Calculated properties

gas-phase protolysis of the aluminum complex Al(CH$_3$CH(CH$_3$)O)(CH$_3$)$_2$ by HI to give Al(CH$_3$CH(CH$_3$)O)(CH$_3$)I + CH$_4$ | transition-state theory with Eckart tunneling on ωB97M-V//ωB97X-D3(BJ) (remark: this method missed its lab check on rates) | log10 of the rate constant in cm³ molecule⁻¹ s⁻¹ (100 °C, high-pressure limit): -17.2 | log10 of the rate constant in cm³ molecule⁻¹ s⁻¹ (200 °C, high-pressure limit): -16.5 | log10 of the rate constant in cm³ molecule⁻¹ s⁻¹ (300 °C, high-pressure limit): -16.0 | log10 of the rate constant in cm³ molecule⁻¹ s⁻¹ (400 °C, high-pressure limit): -15.7
second transition state in the aqueous cleavage of the Si-O bond of Si(OH)F2-OH by F⁻, 3 further explicit waters, etchant at 1 mol/L, associative path; at this point: 2 H transfers | ωB97M-V/SMD//B3LYP-D4 | Si-O Wiberg bond order (bond to the leaving group): 0.45 | intrinsic atomic orbital charge on the central Si: 2.02 e | intrinsic atomic orbital charge on the leaving O: -0.76 e
gaseous Sc(NH2)(OEt), name: amido(ethoxo)scandium | ωB97M-V//ωB97X-D3(BJ) (remark: not checked against measurements) | adiabatic electron affinity: 0.66 eV
Cl-modified TiN(100) (N → 3 Cl, 2.8 per nm²), initially bare, recoil ejection of TiCl2 from the surface, kick along the outward normal to the group TiCl2 as a whole with ligands that it shared with its neighbours, which has 3 Ti-N and 5 Cl-Ti bonds to the surface and whose Ti lies 2.69 Å below the highest atom, 0.71 nm² cell at 0 K | DFT-r2SCAN | mean length of its Ti-N bonds to the surface (before the kick): 1.99 Å | mean length of its Cl-Ti bonds to the surface (before the kick): 2.60 Å | mean Ti-Cl bond length within the group (before the kick): 2.64 Å | total Bader charge of the group (before the kick): 0.18 e | Bader charge of the kicked Ti (before the kick): 1.62 e | mean Bader charge of the N bonded to it (before the kick): -1.70 e
the aqueous cleavage of the Sn-O bond of Sn(OH)3-OIn(OH)2(H2O) (a cluster model of an oxide of In, Ga, Zn or Sn, such as IGZO or ITO) by HF2⁻, 3 further explicit waters, etchant at 1 mol/L, a path on which the metal first binds the new group | ωB97M-V/SMD//B3LYP-D4 (remark: this method missed its lab check; the metal has fewer neighbors than in many solids, so may react far more easily than its film; the metal may hold too few waters; ωB97M-V's barriers on metals are below measured ones; forms with a further bridge, which can be much lower, were left out) | Gibbs energy barrier at 25 °C (largest rise from the reactants or any minimum reached first): 68.6 kJ/mol | log10 of the Eyring rate per bond in s⁻¹ (25 °C, 1 mol/L of etchant): 0.8
hydrogenated amorphous silicon carbide (SiC:H) with 42% H (modelled as Si40C44H60), reaction Si-Si + CH3OH → Si-OCH3 + H-Si of one molecule with one Si-Si bond, at one 2.39 Å bond picked for a low transition state, with the attacked Si bonded to 2 C and 2 Si, and the leaving Si to 1 H, 2 C and 1 Si at angles of 98°, 116° and 116° to the bond, with the molecule beside it, before it reacts | r²SCAN+rVV10 (remark: the glass is a bond-switching model) | distance from the attacked Si to the leaving Si: 2.39 Å | distance from the attacked Si to the molecule's O: 5.22 Å | distance from the molecule's O to the transferred H: 0.97 Å | distance from the leaving Si to the transferred H: 5.99 Å
transition state of the gas-phase oxidative addition Pt(acac)2 + CH3CH2I → Pt(C2H5)(acac)2I, singlet path; acac: acetylacetonate | ωB97X-D3(BJ) | C-I distance (breaking bond): 2.51 Å | C-I Mayer bond order (breaking bond): 0.61 | Pt-C distance (forming bond): 2.49 Å | Pt-C Mayer bond order (forming bond): 0.37 | Pt-I distance (forming bond): 2.56 Å | Pt-I Mayer bond order (forming bond): 0.70
reaction of W(NH$_2$)F$_5$ with NH$_3$ to form W(NH$_2$)$_2$F$_4$ and HF in the gas phase | PBE0-D3(BJ)//ωB97X-D3(BJ) (ωB97X-V for some structures) (remark: the same calculation in ωB97M-V missed its lab check on activation energies) | activation enthalpy at 298 K (from separated reactants, singlet path): 54.0 kJ/mol